[DFT (r2SCAN)] crystalline W₃Ir/amorphous Al₂O₃ interface, interfacial oxygen 7 nm⁻² (remark: a learned potential made the glass; this method failed its lab check): effective work function = 4.980 eV
[r²SCAN+rVV10 with HSE06 band edges] TaO₂(100) on top of ScTaO₄(010) (remark: this method failed a lab check: a barrier's change between two metals on one substrate): electron barrier = 0.96 eV, hole barrier = 4.83 eV
[HSE06 + SOC] InₓAl₁₋ₓSb (x = 0.125)/In₀.₆₂₅Ga₀.₃₇₅As₀.₄₃₇₅Sb₀.₅₆₂₅, coherently strained to (110)-oriented In₀.₁₂₅Al₀.₈₇₅Sb (remark: a layer has next to no gap): electron barrier from the first layer into the second = -1.240 eV, hole barrier from the first layer into the second = -0.205 eV, calculated first layer's gap = 1.493 eV, calculated second layer's gap = 0.047 eV
[a dielectric-dependent hybrid + SOC] SrZrₓSn₁₋ₓO₃ (x = 0.25)/KTaO₃, coherently strained to (001)-oriented KTaO₃: hole barrier from the first layer into the second = -0.477 eV, calculated first layer's gap = 5.602 eV, calculated second layer's gap = 3.775 eV
[r²SCAN+rVV10 with HSE06 band edges] BaSb₂O₆(101̄1)/AlGaN₂(010) [wurtzite (10-10)]: valence offset (film less substrate) = -1.55 eV, conduction offset (film less substrate) = -1.07 eV
[r²SCAN+rVV10 with HSE06 band edges] bcc W(110) on top of CuInTe₂(110) (remark: this method failed a lab check: a barrier's change between two metals on one substrate): electron barrier = 0.15 eV, hole barrier = 0.68 eV
[r²SCAN+rVV10 with HSE06 band edges] TiN(001) on a SiC(101̄0) (4H structure) substrate: electron barrier = 1.63 eV
[r²SCAN+rVV10] Au(111) on a TeO₂(101) (paratellurite structure) substrate: spacing = 2.56 Å
[r²SCAN with hybrid band edges] amorphous Ta₀.₇Al₀.₃O₂.₂ gate dielectric on GaN (remark: a learned potential made the glass; this method failed a lab check: barrier for electrons): electron barrier = 1.658 eV
[HSE06 + SOC] AlₓGa₁₋ₓN (x = 0.3125)/AlN, coherently strained to (0001)-oriented AlN (remark: this method failed a lab check: barrier for holes): hole barrier from the first layer into the second = 0.607 eV
[HSE06 + SOC] InₓGa₁₋ₓAs (x = 0.0625)/AlAs, coherently strained to (001)-oriented In₀.₀₆₂₅Ga₀.₉₃₇₅As: electron barrier from the first layer into the second = 0.216 eV, hole barrier from the first layer into the second = 0.588 eV, calculated first layer's gap = 1.169 eV, calculated second layer's gap = 1.973 eV
[r²SCAN+rVV10 with HSE06 band edges] Gd₃BiO₃(201̄)/ThCu₂P₂(0001) (remark: 4f levels left out): valence offset (film less substrate) = 0.92 eV, conduction offset (film less substrate) = 1.19 eV